With GGA-PBE, we obtain for a neutral native vanadium interstitial in VNiSi (vanadium nickel silicide) (F-43m, #216) (24 atoms per supercell) (remark: doubtful: the average over energy may be far from the value at the Fermi level itself, and can even change the other way) a density of states within about 0.4 eV of the Fermi level of 1.062 states/eV per atom. With r²SCAN, we obtain for a neutral vacancy on the tantalum sublattice (6-fold site) in Ta2NbN3 (tantalum niobium nitride) (P-6, #174) (36 atoms per supercell) a density of states within about 0.4 eV of the Fermi level of 0.193 states/eV per atom. Calculations on cobalt replacing osmium in Cr3Si-type Mo3Os (1/8 substitution) with GGA-PBEsol yield a density of states within about 0.4 eV of the Fermi level of 0.993 states/eV per atom, a spin polarisation near the Fermi level of -0.70 %, a net spin moment of the cell of 0.599 μB and a largest spin moment on one atom of 0.471 μB. Calculations on cadmium replacing zinc (4-fold site) in LaZn2AlAs (lanthanum zinc aluminum arsenide) (P4/nmm, #129) (doped with 25% cadmium) with GGA-PBE yield a density of states within about 0.4 eV of the Fermi level of 0.350 states/eV per atom. Calculations on a neutral native carbon interstitial in Mo2CB (R-3m, #166) (28 atoms per supercell) with DFT-LDA yield a density of states within about 0.4 eV of the Fermi level of 0.507 states/eV per atom. Calculations on Ti2HfCN2 (P3m1, #156) with GGA-PBEsol yield a density of states within about 0.4 eV of the Fermi level of 0.350 states/eV per atom. Calculations on ordered Zr0.25Ti0.75Si (Cmc21, #36) with r2SCAN+D3(BJ) yield a density of states within about 0.4 eV of the Fermi level of 0.362 states/eV per atom. With DFT-LDA, we obtain for HfTaNbC3 (Imm2) a density of states within about 0.4 eV of the Fermi level of 0.287 states/eV per atom. Calculations on a neutral vacancy on the magnesium sublattice (next to 3 Ge and 9 Mg) in Mg5Ge (magnesium germanide) (R32, #155) (24 atoms per supercell) with PBE+D2 yield a density of states within about 0.4 eV of the Fermi level of 0.429 states/eV per atom. With LAK, we obtain for a neutral vacancy on the selenium sublattice (site 4 of 4) in TaNbW2Se8 (tantalum niobium tungsten selenide) (P-6m2, #187) (36 atoms per supercell) a density of states within about 0.4 eV of the Fermi level of 0.388 states/eV per atom. Calculations on a neutral vacancy on the selenium sublattice in TiSe (titanium(II) selenide) (P63/mmc, #194) (36 atoms per supercell) with r²SCAN yield a density of states within about 0.4 eV of the Fermi level of 0.694 states/eV per atom. With DFT-LDA, we obtain for Pb substituting for In (site 3 of 3) in In7Bi (P-6m2) (14.3% Pb) (remark: doubtful: the k-mesh, or the interpolation on it, may be too coarse) a density of states within about 0.4 eV of the Fermi level of 0.495 states/eV per atom.